Ru$_2$Cl$_5$Br (Amm2, no. 38), ε$_{biax}$ = +1.5% in the (001) plane
functional: PBE+D3(BJ)
largest Br–ligand distance in the first coordination shell: 2.484 Å
strain along the (001) plane normal: -0.818 %

orthorhombic CsPbBr$_3$ (Pnma, no. 62), ε$_{biax}$ = +2.4% in the (001) plane
functional: GGA-PBEsol
largest Br–ligand distance in the first coordination shell: 3.162 Å
strain along the (001) plane normal: -1.982 %

CsRbPdIBr5 (Imm2, orthorhombic)
functional: r²SCAN
largest Br–ligand distance in the first coordination shell: 2.530 Å

PbBr2 (Cmce)
functional: rev-vdW-DF2
largest Br–ligand distance in the first coordination shell: 3.060 Å

Ru$_2$ClBr$_5$ (Amm2, no. 38)
functional: PBE+D3(BJ)
largest Br–ligand distance in the first coordination shell: 2.500 Å

Ag5Cl4Br (C2/m), -3% biaxial strain in the (001) plane
functional: GGA-PBEsol
largest Br–ligand distance in the first coordination shell: 2.817 Å
strain along the (001) plane normal: 4.632 %

SrHgPBr (Pmm2, no. 25)
functional: PBE+D3(BJ)
largest Br–ligand distance in the first coordination shell: 3.188 Å

InBr (Cmcm, no. 63), at 3 gigapascals
functional: r²SCAN
largest Br–ligand distance in the first coordination shell: 3.176 Å
ΔV/V$_0$: -11.32 %